Task: estimate the ωB97M-V/SMD//B3LYP-D4 result for the aqueous cleavage of the Si-N bond of Si(NH2)(OH)2-NHSiH3 (a cluster model of silicon nitride) by HF with H3PO4 (3 further explicit waters, etchant at 1 mol/L, its parts already together, associative path) (remark: this method missed its lab check; no saddle was found, so a constrained structure stands in for it).
Answer: Gibbs free energy of TS6 (Si-N bond cleavage) relative to the separated reactants at 25 °C -33.8 kJ mol⁻¹